{"formula": "Cs2NbVO6 (10-2)", "sg": "P21/m", "xc": "r2SCAN+rVV10", "remark": "perhaps lowered by a distortion", "specific surface energy [J/m^2]": 0.34}
{"formula": "Cu3PO4 (cuprous phosphate)", "sg": "C2/c", "case": "hydrogen interstitial (H_i)", "xc": "the study of a defect (r2SCAN, against HSE06's band edges)", "defect formation enthalpy at mid-gap EF under the growth conditions most favourable to the defect [eV]": 1.16}
{"formula": "Pa (protactinium metal)", "sg": "Fm-3m", "xc": "PBE", "net magnetic moment μ [μ_B/atom]": 0.00}
{"formula": "Ba2ScGaO5", "sg": "Imma", "xc": "PBEsol", "formation energy from the elements [eV per atom]": -2.85}
{"formula": "LuAu2", "sg": "I4/mmm", "case": "no spin", "xc": "r2SCAN+rVV10", "formation energy from the elements [eV per atom]": -0.92}
{"formula": "YAuBi (111)", "sg": "F-43m", "xc": "r2SCAN+rVV10", "specific surface energy [J/m^2]": 0.63}
{"formula": "Y2CuO2Cl3 (001)", "sg": "P21/m", "case": "different surface termination", "xc": "r2SCAN+rVV10", "specific surface energy [J/m^2]": 0.30}
{"formula": "K4Na5Lu9O18", "sg": "C2/m", "xc": "PBEsol", "net magnetic moment μ [μ_B/atom]": 0.00}